Compound & Symmetry & System & Method & Result \\
\hline
NiAl2O4 spinel & - & substitutional cobalt impurity at the nickel site (Co_Ni), doped with 12.5% cobalt & PBEsol & spin polarisation near the Fermi level -99.94 %; net spin moment of the cell 17 μB; largest spin moment on one atom 2.484 μB \\
HgSnBi2 & Fm-3m, no. 225 & - & PBEsol & formation energy 0.06 eV per atom \\